DFT results

| Crystal | Symmetry | System | Theory | Remark | Result |
|---|---|---|---|---|---|
| ordered Ta0.5Nb2.5W(100) surface | I4/mmm, No. 139 | 6.9 Å thick | HSE06 | doubtful: it includes the strain energy of another functional's geometry | surface energy 2.71 J/m² |
| Sc2CoGa | P4/mmm, No. 123 | Rh_Co center, sublattice concentration 1/8 | PBEsol | - | substitution energy -1.14 eV |
| MnTeMoO6 | P2_12_12, No. 18 | 2D sheet, 2 monolayers | HSE06 | not the ground state | calculated band gap 2.90 eV |
| TiTaAl2C4 | C2/m | (010) surface, 4.6 Å film | PBEsol | - | density of states within about 0.2 eV of the Fermi level 0.496 states/eV per atom |
| GaAl5As5Sb | P3m1 | neutral Al-on-Ga antisite, 48-atom cell, from the pure elements | GAM | - | formation energy 0.96 eV |
| PbSnSSe | Cm, No. 8 | Br_S center (site 1 of 2), sublattice concentration 1/9 | MACE-MPA-0 (machine-learned potential) | - | substitution energy -0.28 eV |
| MgCdTe2 | Fdd2 | - | HSE06 | - | lattice constant a 9.198 Å; lattice constant b 9.198 Å; lattice constant c 13.04 Å; density 4.720 g/cm³; mean distance to the nearest neighbour 2.806 Å; mean distance from Cd to its 4 nearest neighbours 2.844 Å |
| LaScFe2O6 | R3, No. 146 | neutral Sc_Fe center (site 1 of 2), 40-site supercell, all Δμ = 0 relative to the elemental phases | r2SCAN+rVV10 | - | formation energy -5.65 eV |
| Mg4Pb4Te3SSe4 | P1, No. 1 | - | PBEsol | - | volume 25.9 Å³ per atom |
| ordered Ba0.5Ca0.5Au(110) surface | Fm-3m, No. 225 | 5.3 Å thick | r2SCAN | - | surface energy 0.42 J/m² |
| NaLiMnBr2Cl2 | Pm | - | SCAN | - | calculated band gap 3.00 eV |
| In5AlN5As | P1, No. 1 | Zn_In center (site 3 of 5), sublattice concentration 1/10 | PBEsol | - | substitution energy 0.44 eV |